[r2SCAN on r2SCAN+rVV10 geometries] hydroxylated m-HfO₂(001) at a bridging OH coverage of 7.6 nm⁻², surface O atom (bonded to 4 Hf; 2.8 Å below the surface's top heavy atom; one of 8 alike): ground-state partial charge on O from Bader analysis = -1.34 e, Bader charge on O in the core-hole state, including the charge of the hole = -0.82 e